Formula  Symmetry  Method  Average volume per atom [Å3/atom]
Mo4Se5S3  Cm  r2SCAN+D3(BJ)  20